N on O's site near the interface of amorphous SiO2 on amorphous InGaZnO4, 0.3 Å into the amorphous SiO2 from interface 1, at a site bonded to 1 In + 1 Si + 1 Zn by TASK (remark: one site in one model; includes a wider rearrangement of the stack; not converged with the cell's size; an unsure charge correction; its depth differs with its charge; the same calculation in HSE06 missed its lab check) → trap energy ET − EV for the +5/+1 transition, with respect to the a-InGaZnO4 valence band 0.99 eV